DFT results

According to harmonic transition-state theory on r²SCAN+rVV10//rev-vdW-DF2, the reaction Ta((CH3)3CN)(N(CH3)2)2N* → Ta((CH3)3CN)(N(CH3)2)2* + N* on N-terminated ε-TaN(10-11) (remark: the same calculation in rev-vdW-DF2 missed its lab check on barriers; no saddle was found on the path) has a decadic logarithm of the forward rate coefficient in s⁻¹ at 200 °C of 5.0, a decadic logarithm of the forward rate coefficient in s⁻¹ at 300 °C of 6.2, a decadic logarithm of the forward rate coefficient in s⁻¹ at 400 °C of 7.1 and a log10 of the backward rate constant in site⁻¹ s⁻¹ at 300 °C and unit coverages of 4.4.

According to harmonic transition-state theory on RPBE//rev-vdW-DF2, the dissociation of Ti(N(CH3)2)Cl2* into TiCl2* and N(CH3)2* on Al-terminated γ-TiAl(110) (remark: may include the slab's own magnetism) has a decadic logarithm of the forward rate coefficient in s⁻¹ at 200 °C of 4.3, a decadic logarithm of the forward rate coefficient in s⁻¹ at 300 °C of 5.8, a decadic logarithm of the forward rate coefficient in s⁻¹ at 400 °C of 6.9 and a log10 of the backward rate constant in site⁻¹ s⁻¹ at 300 °C and unit coverages of 7.7.

According to harmonic transition-state theory on RPBE//rev-vdW-DF2, the surface reaction AlI(ads) + H(ads) → Al(ads) + HI(ads) on Al/Ni-terminated NiAl(110) (remark: only an estimate, as no saddle converged) has a lg(kf/s⁻¹) at 200 °C, site-normalised, unit coverages of -9.8, a lg(kf/s⁻¹) at 300 °C, site-normalised, unit coverages of -5.6, a lg(kf/s⁻¹) at 400 °C, site-normalised, unit coverages of -2.7 and a log10 of the backward rate constant in site⁻¹ s⁻¹ at 300 °C and unit coverages of 11.7.

At the harmonic transition-state theory on optB88-vdW//rev-vdW-DF2 level, N2H4(ads) → NH2NH(ads) + H(ads) on Ru(0001) at a NH precoverage of 9.8 nm⁻² (1.02 nm² surface supercell) (remark: the same calculation in rev-vdW-DF2 missed its lab check on clean surfaces' barriers; the layer rearranges into a higher form than its reference, and a lower one may exist) shows a decadic logarithm of the forward rate coefficient in s⁻¹ at 200 °C of 3.4, a decadic logarithm of the forward rate coefficient in s⁻¹ at 300 °C of 5.1, a decadic logarithm of the forward rate coefficient in s⁻¹ at 400 °C of 6.4, a log10 of the backward rate constant in site⁻¹ s⁻¹ at 300 °C and unit coverages of 9.2 and a log10 γ (reaction probability per gas-phase collision with the surface, no blocking by the layer, 300 °C) of -5.6.